Within dielectric-dependent range-separated hybrid r²SCAN, Pb-for-S substitution in a freestanding 2H-phase WS2 monolayer (remark: such values missed their lab check) is found to have a (2+/+) defect level above the top of the valence band of -0.22 eV, a (2+/+) defect level below the bottom of the conduction band of 3.14 eV, a vacuum-referenced (+2/+1) charge transition level of -6.65 eV, a (+/0) defect level above the top of the valence band of 0.78 eV, a (+/0) defect level below the bottom of the conduction band of 2.15 eV and a vacuum-referenced (+1/0) charge transition level of -5.65 eV. Within HSE06 (relaxed in HSE06), oxygen interstitial defect in amorphous In-Ga-Zn oxide of metal composition In:Ga:Zn = 2:3:1 (at a site where it rests at charge 0 as a peroxide ion, with O bonded to Ga at 1.95 Å, In at 2.11 Å, and O bonded to Ga at 2.09 Å, In at 2.17 Å, In at 2.27 Å) (remark: a learned potential made the glass; not checked against measurements, and a related check on crystals missed; one site in one model) is found to have a (0/2−) defect level above the top of the valence band of 1.59 eV. Within HSE, Cu substituting for Y in C-type Y2O3 (ground-state configuration in each charge state) (remark: its two charges lie on unlike sites or axes; not checked against measurements) is found to have a (0/−) defect level above the top of the valence band of 1.47 eV, a rate of change with pressure of E_T − E_V for the (0/-1) level of 61 meV/GPa and a pressure coefficient of E_C − ε(0/-1) of -32 meV/GPa. an extra Rh atom in OSG (SiCOH) with a methyl group on every Si (most stable site in each amorphous cell, cell-averaged) was studied in r²SCAN+rVV10 on r²SCAN geometries (remark: not checked against measurements; the glass is a bond-switching model), where its (2+/+) defect level above the top of the valence band equals 0.22 eV, its (+/0) defect level above the top of the valence band equals 2.28 eV and its (0/−) defect level above the top of the valence band equals 4.27 eV. An interstitial Ni atom in ScAl7N8 (Cm, #8) (chemically ordered alloy) was studied in G₀W₀@r²SCAN + r²SCAN relaxation energies (remark: a lower state may be missing; less sure for a partly filled d or f shell; the host's gap may be too narrow; not converged with the cell's size; not checked against measurements), where its (+/0) defect level above the top of the valence band equals 3.37 eV. Within DD-RSH-CAM + a hydrogenic model with r²SCAN's band mass, H substituting for Si in beta-MoSi2 (P6222, #180) (remark: an unsure finite-size correction; a less sure level; this method missed its lab check) is found to have a (−/2−) defect level above the top of the valence band of 0.00 eV, a (−/2−) defect level below the bottom of the conduction band of 0.36 eV, a (2−/3−) defect level above the top of the valence band of 0.02 eV and a (2−/3−) defect level below the bottom of the conduction band of 0.34 eV. Within dielectric-dependent range-separated hybrid r²SCAN, one H adatom on unsupported puckered single-layer SnSe (remark: such values missed their lab check) is found to have a (+/−) defect level above the top of the valence band of 1.08 eV, a (+/−) defect level below the bottom of the conduction band of 1.11 eV and a vacuum-referenced (+1/-1) charge transition level of -4.00 eV. complex of F_Se and an adjacent in-plane V_Se in a free-standing 2H-phase WSe2 monolayer was studied in rev-vdW-DF2 (remark: such values missed their lab check), where its (−/2−) defect level above the top of the valence band equals 2.18 eV, its (−/2−) defect level below the bottom of the conduction band equals -0.58 eV and its vacuum-referenced (-1/-2) charge transition level equals -3.13 eV. Hf substituting for Al in sapphire (Al2O3) was studied in r²SCAN with HSE06 band edges (remark: spin-orbit coupling matters here, and is left out; less sure for a partly filled d or f shell; the host's gap may be too narrow; this method missed its lab check), where its (+/0) defect level above the top of the valence band equals 6.87 eV, its (+/0) defect level below the bottom of the conduction band equals 1.24 eV, its (0/−) defect level above the top of the valence band equals 7.62 eV and its (0/−) defect level below the bottom of the conduction band equals 0.49 eV. Au on Si's site in beta-Si3N4 (P63/m) (net spin 2 μB at charge +1 and 1 μB at charge 0) was studied in DD-r²SCAN (remark: the spin is unsure), where its (+/0) defect level above the top of the valence band equals 0.85 eV and its (+/0) defect level below the bottom of the conduction band equals 6.10 eV. Within r²SCAN+rVV10, OH_Se substitutional complex in monolayer 1T-HfSe2 without substrate (remark: a shallow level, mostly set by the cell's size; depends on the cell's size; one charge is never the lowest in HSE06 (negative U); such values missed their lab check) is found to have a (+/0) defect level above the top of the valence band of 0.78 eV, a (+/0) defect level below the bottom of the conduction band of 0.18 eV and a vacuum-referenced (+1/0) charge transition level of -5.12 eV. S on O's site in rhombohedral YOF (R-3m) was studied in G₀W₀@r²SCAN + r²SCAN relaxation energies (remark: an unsure finite-size correction; the host's gap may be too narrow; not converged with the cell's size; not checked against measurements), where its (6+/4+) defect level above the top of the valence band equals 1.58 eV and its (4+/2+) defect level above the top of the valence band equals 1.55 eV. Within HSE, a vacancy–Hf defect pair (V_In–Hf_In) in InGaZnO4 (P2/m, #10) (cation-ordered structure, lowest-energy configuration for each charge state) (remark: not checked against measurements) is found to have a (−/2−) defect level above the top of the valence band of 1.27 eV, a rate of change with pressure of E_T − E_V for the (-1/-2) level of -6 meV/GPa and a pressure coefficient of E_C − ε(-1/-2) of 30 meV/GPa. Hg substituting for Zr in monoclinic ZrO2 (μ_tot(q = 0) = 0 μB, μ_tot(q = -1) = 1 μB, q = 0 in a metastable atomic configuration) was studied in r²SCAN (remark: one charge is never the lowest (negative U); this method missed its lab check), where its (0/−) defect level above the top of the valence band equals 0.39 eV and its (0/−) defect level below the bottom of the conduction band equals 3.76 eV. A Si self-interstitial in 3C-SiC (F-43m, #216) (ground-state configuration in each charge state) was studied in r²SCAN (remark: the spin is unsure; not checked against measurements), where its (3+/2+) defect level above the top of the valence band equals 1.39 eV, its rate of change with pressure of E_T − E_V for the (+3/+2) level equals -4 meV/GPa and its pressure coefficient of E_C − ε(+3/+2) equals 1 meV/GPa. V_Te + V_Te (adjacent, same plane) in freestanding 1L MoTe2 (2H phase) was studied in r²SCAN+rVV10 (remark: such values missed their lab check), where its (−/2−) defect level above the top of the valence band equals 1.36 eV, its (−/2−) defect level below the bottom of the conduction band equals -0.19 eV and its vacuum-referenced (-1/-2) charge transition level equals -3.71 eV.